First-principles data

non-crystalline In-Zn oxide of metal composition In:Zn = 1:3, Zn atom (bonded to 3 O; to 4 O without the defect; 1.48 Å from the defect) at an O vacancy holding one H (charge -1; as H on metal; the missing O was bonded to 1 In and 3 Zn; nearest metals Zn at 1.5 Å, Zn at 1.7 Å, Zn at 1.8 Å, Zn at 2.6 Å and Zn at 2.9 Å) by DFT (r2SCAN) (remark: not checked against measurements; a learned potential made the glass; metals trap two of the electrons, and in HSE06 such forms are almost never as stable as charge +1; without the cell's charged background, about 0.2 eV higher per unit of positive charge; with the core hole its sign may differ) => initial-state Zn 1s core-level binding energy shift relative to the Zn average in the defect-free film 0.74 eV, Zn 1s binding energy shift in the initial-state approximation, relative to the same atom without the defect 0.65 eV
non-crystalline Ga-Zn oxide of metal composition Ga:Zn = 2:1, Zn atom (bonded to 4 O; 3.81 Å from the defect) at an O vacancy holding two H (charge 0; as two H on metals; the missing O was bonded to 3 Ga; nearest metals Ga at 1.6 Å, Ga at 2.2 Å, Ga at 3.1 Å, Zn at 3.2 Å and Ga at 3.3 Å) by DFT (r2SCAN) (remark: not checked against measurements; a learned potential made the glass; with the core hole its sign may differ) => initial-state Zn 1s core-level binding energy shift relative to the Zn average in the defect-free film -0.14 eV, Zn 1s binding energy shift in the initial-state approximation, relative to the same atom without the defect -0.04 eV
non-crystalline InGaZnO₄, Zn atom (bonded to 3 O and 1 H; to 4 O without the defect; 1.88 Å from the defect) at an O vacancy holding one H (charge +1; as H on metal; the missing O was bonded to 1 In, 2 Ga and 1 Zn; nearest metals Ga at 1.9 Å, Zn at 2.1 Å, In at 2.3 Å, Ga at 2.5 Å and Ga at 2.9 Å) by DFT (r2SCAN) (remark: not checked against measurements; a learned potential made the glass; without the cell's charged background, about 0.2 eV higher per unit of positive charge; with the core hole its sign may differ) => initial-state Zn 1s core-level binding energy shift relative to the Zn average in the defect-free film 0.63 eV, Zn 1s binding energy shift in the initial-state approximation, relative to the same atom without the defect 0.67 eV
amorphous In-Ga-Zn oxide (In:Ga:Zn = 1:1:2), Zn atom (bonded to 4 O; 3.11 Å from the defect) at interstitial H (charge -1; as a hydroxyl; nearest metals Ga at 2.5 Å, In at 2.7 Å, Ga at 2.8 Å, In at 3.0 Å and Zn at 3.1 Å) by DFT (r2SCAN) (remark: not checked against measurements; a learned potential made the glass; the structure isn't a minimum in HSE06; metals trap two of the electrons, and in HSE06 such forms are almost never as stable as charge +1; includes a lasting rearrangement of the glass; without the cell's charged background, about 0.2 eV higher per unit of positive charge; with the core hole its sign may differ) => initial-state Zn 1s core-level binding energy shift relative to the Zn average in the defect-free film -0.30 eV, Zn 1s binding energy shift in the initial-state approximation, relative to the same atom without the defect -0.32 eV
amorphous mixed oxide of indium, gallium and zinc in the atomic proportions 4:2:3, Zn atom (bonded to 4 O; 2.61 Å from the defect) at an O vacancy holding two H (charge 0; as two H on metals; the missing O was bonded to 2 In and 2 Ga; nearest metals Ga at 1.7 Å, Ga at 2.2 Å, In at 2.4 Å, In at 2.4 Å and Zn at 3.6 Å) by DFT (r2SCAN) (remark: not checked against measurements; a learned potential made the glass; with the core hole its sign may differ) => initial-state Zn 1s core-level binding energy shift relative to the Zn average in the defect-free film 0.32 eV, Zn 1s binding energy shift in the initial-state approximation, relative to the same atom without the defect -0.03 eV
amorphous mixed oxide of indium, gallium and zinc in the atomic proportions 2:1:1, Zn atom (bonded to 4 O; 3.92 Å from the defect) at an O vacancy holding one H (charge -1; as H on metal; the missing O was bonded to 3 In and 1 Zn; nearest metals Zn at 1.8 Å, In at 2.2 Å, In at 2.7 Å, In at 2.8 Å and In at 3.4 Å) by DFT (r2SCAN) (remark: not checked against measurements; a learned potential made the glass; it may ionize in a larger cell; metals trap two of the electrons, and in HSE06 such forms are almost never as stable as charge +1; without the cell's charged background, about 0.2 eV higher per unit of positive charge; with the core hole its sign may differ) => initial-state Zn 1s core-level binding energy shift relative to the Zn average in the defect-free film 0.21 eV, Zn 1s binding energy shift in the initial-state approximation, relative to the same atom without the defect 0.59 eV
non-crystalline Ga-Zn oxide of metal composition Ga:Zn = 1:1, Zn atom (bonded to 4 O; 2.58 Å from the defect) at interstitial H (charge +1; as a hydroxyl; nearest metals Ga at 2.4 Å, Ga at 2.5 Å, Ga at 2.5 Å, Zn at 2.6 Å and Zn at 2.7 Å) by DFT (r2SCAN) (remark: not checked against measurements; a learned potential made the glass; without the cell's charged background, about 0.2 eV higher per unit of positive charge; with the core hole its sign may differ) => initial-state Zn 1s core-level binding energy shift relative to the Zn average in the defect-free film 0.52 eV, Zn 1s binding energy shift in the initial-state approximation, relative to the same atom without the defect 0.23 eV
non-crystalline Ga-Zn oxide of metal composition Ga:Zn = 1:5, Zn atom (bonded to 4 O; 2.47 Å from the defect) at interstitial H (charge +1; as a hydroxyl; nearest metals Zn at 2.3 Å, Zn at 2.4 Å, Zn at 2.5 Å, Zn at 2.7 Å and Zn at 3.0 Å) by DFT (r2SCAN) (remark: not checked against measurements; a learned potential made the glass; without the cell's charged background, about 0.2 eV higher per unit of positive charge; with the core hole its sign may differ) => initial-state Zn 1s core-level binding energy shift relative to the Zn average in the defect-free film -0.28 eV, Zn 1s binding energy shift in the initial-state approximation, relative to the same atom without the defect 0.14 eV
amorphous mixed oxide of indium, gallium and zinc in the atomic proportions 1:3:6, Zn atom (bonded to 5 O; 3.65 Å from the defect) at interstitial H (charge -1; as a hydroxyl; nearest metals Ga at 2.3 Å, Zn at 2.4 Å, Zn at 2.7 Å, Zn at 2.8 Å and In at 3.0 Å) by DFT (r2SCAN) (remark: not checked against measurements; a learned potential made the glass; metals trap two of the electrons, and in HSE06 such forms are almost never as stable as charge +1; without the cell's charged background, about 0.2 eV higher per unit of positive charge; with the core hole its sign may differ) => initial-state Zn 1s core-level binding energy shift relative to the Zn average in the defect-free film -0.32 eV, Zn 1s binding energy shift in the initial-state approximation, relative to the same atom without the defect 0.03 eV
amorphous mixed oxide of indium, gallium and zinc in the atomic proportions 2:1:2, Zn atom (bonded to 5 O; to 6 O without the defect; 2.81 Å from the defect) at interstitial H (charge +1; as a hydroxyl; nearest metals In at 2.5 Å, In at 2.7 Å, In at 2.8 Å, Zn at 2.8 Å and In at 2.9 Å) by DFT (r2SCAN) (remark: not checked against measurements; a learned potential made the glass; includes a lasting rearrangement of the glass; without the cell's charged background, about 0.2 eV higher per unit of positive charge; with the core hole its sign may differ) => initial-state Zn 1s core-level binding energy shift relative to the Zn average in the defect-free film -0.18 eV, Zn 1s binding energy shift in the initial-state approximation, relative to the same atom without the defect 0.11 eV
non-crystalline In-Zn oxide of metal composition In:Zn = 1:2, Zn atom (bonded to 4 O; 3.82 Å from the defect) at interstitial H (charge -1; as a hydroxyl; nearest metals Zn at 2.3 Å, Zn at 2.4 Å, Zn at 2.5 Å, In at 2.8 Å and Zn at 3.0 Å) by DFT (r2SCAN) (remark: not checked against measurements; a learned potential made the glass; metals trap two of the electrons, and in HSE06 such forms are almost never as stable as charge +1; without the cell's charged background, about 0.2 eV higher per unit of positive charge; with the core hole its sign may differ) => initial-state Zn 1s core-level binding energy shift relative to the Zn average in the defect-free film -0.14 eV, Zn 1s binding energy shift in the initial-state approximation, relative to the same atom without the defect -0.26 eV
amorphous mixed oxide of indium, gallium and zinc in the atomic proportions 1:1:4, Zn atom (bonded to 4 O; 2.79 Å from the defect) at an O vacancy (charge +2; the missing O was bonded to 4 Zn; nearest metals Zn at 2.0 Å, Zn at 2.1 Å, Zn at 2.2 Å, Zn at 2.8 Å and Zn at 3.3 Å) by DFT (r2SCAN) (remark: not checked against measurements; a learned potential made the glass; without the cell's charged background, about 0.2 eV higher per unit of positive charge; with the core hole its sign may differ) => initial-state Zn 1s core-level binding energy shift relative to the Zn average in the defect-free film 0.52 eV, Zn 1s binding energy shift in the initial-state approximation, relative to the same atom without the defect 0.42 eV
amorphous mixed oxide of indium, gallium and zinc in the atomic proportions 5:1:3, Zn atom (bonded to 5 O; 3.62 Å from the defect) at interstitial H (charge -1; as a hydroxyl; nearest metals In at 2.4 Å, In at 2.6 Å, In at 2.6 Å, Ga at 2.7 Å and In at 3.0 Å) by DFT (r2SCAN) (remark: not checked against measurements; a learned potential made the glass; the structure isn't a minimum in HSE06; it may ionize in a larger cell; metals trap two of the electrons, and in HSE06 such forms are almost never as stable as charge +1; without the cell's charged background, about 0.2 eV higher per unit of positive charge; with the core hole its sign may differ) => initial-state Zn 1s core-level binding energy shift relative to the Zn average in the defect-free film -0.12 eV, Zn 1s binding energy shift in the initial-state approximation, relative to the same atom without the defect -0.01 eV
amorphous mixed oxide of indium, gallium and zinc in the atomic proportions 2:1:3, Zn atom (bonded to 4 O; 3.74 Å from the defect) at an O vacancy holding one H (charge +1; as H on metal; the missing O was bonded to 1 In and 2 Zn; nearest metals Zn at 2.0 Å, Zn at 2.2 Å, In at 2.5 Å, Zn at 3.0 Å and In at 3.1 Å) by DFT (r2SCAN) (remark: not checked against measurements; a learned potential made the glass; without the cell's charged background, about 0.2 eV higher per unit of positive charge; with the core hole its sign may differ) => initial-state Zn 1s core-level binding energy shift relative to the Zn average in the defect-free film -0.12 eV, Zn 1s binding energy shift in the initial-state approximation, relative to the same atom without the defect -0.08 eV
amorphous mixed oxide of indium, gallium and zinc in the atomic proportions 5:1:6, Zn atom (bonded to 4 O; 3.69 Å from the defect) at an O vacancy holding one H (charge -1; as H on metal; the missing O was bonded to 1 In, 1 Ga and 1 Zn; nearest metals Ga at 1.8 Å, Zn at 2.1 Å, In at 2.7 Å, In at 3.0 Å and Zn at 3.0 Å) by DFT (r2SCAN) (remark: not checked against measurements; a learned potential made the glass; it may ionize in a larger cell; metals trap two of the electrons, and in HSE06 such forms are almost never as stable as charge +1; includes a lasting rearrangement of the glass; without the cell's charged background, about 0.2 eV higher per unit of positive charge; with the core hole its sign may differ) => initial-state Zn 1s core-level binding energy shift relative to the Zn average in the defect-free film 0.21 eV, Zn 1s binding energy shift in the initial-state approximation, relative to the same atom without the defect -0.01 eV
amorphous mixed oxide of indium, gallium and zinc in the atomic proportions 1:2:1, Zn atom (bonded to 4 O; 3.37 Å from the defect) at an O vacancy holding one H (charge +1; as H on metal; the missing O was bonded to 1 In, 1 Ga and 1 Zn; nearest metals Ga at 1.8 Å, In at 2.1 Å, Zn at 2.5 Å, Ga at 2.8 Å and Zn at 3.4 Å) by DFT (r2SCAN) (remark: not checked against measurements; a learned potential made the glass; without the cell's charged background, about 0.2 eV higher per unit of positive charge; with the core hole its sign may differ) => initial-state Zn 1s core-level binding energy shift relative to the Zn average in the defect-free film 0.62 eV, Zn 1s binding energy shift in the initial-state approximation, relative to the same atom without the defect 0.36 eV
amorphous In-Zn oxide (In:Zn = 1:5), Zn atom (bonded to 4 O and 1 H; to 5 O without the defect; 1.92 Å from the defect) at interstitial H (charge -1; as H on metal; nearest metals Zn at 1.7 Å, Zn at 1.9 Å, In at 2.5 Å, Zn at 2.6 Å and Zn at 2.7 Å) by DFT (r2SCAN) (remark: not checked against measurements; a learned potential made the glass; usually not the lowest form at this charge; without the cell's charged background, about 0.2 eV higher per unit of positive charge; with the core hole its sign may differ) => initial-state Zn 1s core-level binding energy shift relative to the Zn average in the defect-free film 0.29 eV, Zn 1s binding energy shift in the initial-state approximation, relative to the same atom without the defect 0.15 eV
amorphous mixed oxide of indium, gallium and zinc in the atomic proportions 4:1:1, Zn atom (bonded to 4 O; 3.07 Å from the defect) at an O vacancy holding one H (charge -1; as H on metal; the missing O was bonded to 3 In and 1 Zn; nearest metals Ga at 1.7 Å, In at 1.7 Å, In at 2.5 Å, In at 2.9 Å and Zn at 3.2 Å) by DFT (r2SCAN) (remark: not checked against measurements; a learned potential made the glass; metals trap two of the electrons, and in HSE06 such forms are almost never as stable as charge +1; without the cell's charged background, about 0.2 eV higher per unit of positive charge; with the core hole its sign may differ) => initial-state Zn 1s core-level binding energy shift relative to the Zn average in the defect-free film -0.10 eV, Zn 1s binding energy shift in the initial-state approximation, relative to the same atom without the defect -0.04 eV
non-crystalline Ga-Zn oxide of metal composition Ga:Zn = 1:2, Zn atom (bonded to 4 O; 2.49 Å from the defect) at interstitial H (charge +1; as a hydroxyl; nearest metals Zn at 2.3 Å, Zn at 2.4 Å, Ga at 2.5 Å, Zn at 2.5 Å and Zn at 2.6 Å) by DFT (r2SCAN) (remark: not checked against measurements; a learned potential made the glass; without the cell's charged background, about 0.2 eV higher per unit of positive charge; with the core hole its sign may differ) => initial-state Zn 1s core-level binding energy shift relative to the Zn average in the defect-free film 0.11 eV, Zn 1s binding energy shift in the initial-state approximation, relative to the same atom without the defect 0.15 eV